We ran hybrid DFT (HSE06) on PmNd4Ce3N8 (No. 166) (remark: 4f moments left out) and found that its size of the largest magnetic moment inside any cerium atomic sphere is 0.81 μ_B.

When HfZrBiSb (P-3m1) is calculated with r2SCAN+rVV10, the optical absorption per unit volume of a small spherical particle in water between 400 and 700 nm is 13 μm²/μm³ and the optical absorption per unit volume of a small spherical particle in water between 700 and 1350 nm is 5.5 μm²/μm³.

We ran DFT (r2SCAN) on Ti2Ta4W (P-1) and found that its Ti 3d electron count per atom (filled states) is 2.8, its DOS-weighted average of E − EF over occupied Ti 3d states is -1.33 eV, its Ta 5d electron count per atom (filled states) is 4.1, its DOS-weighted average of E − EF over occupied Ta 5d states is -1.78 eV, its W 5d electron count per atom (filled states) is 5.1 and its DOS-weighted average of E − EF over occupied W 5d states is -2.06 eV.

We ran DFT (r2SCAN) on Ga8ZnY2 (No. 123) and found that its Y 4d electron count per atom (filled states) is 2.4, its DOS-weighted average of E − EF over occupied Y 4d states is -2.89 eV, its Zn 3d electron count per atom (filled states) is 9.9, its DOS-weighted average of E − EF over occupied Zn 3d states is -8.29 eV, its Ga 4s electron count per atom (filled states) is 1.2 and its DOS-weighted average of E − EF over occupied Ga 4s states is -6.16 eV.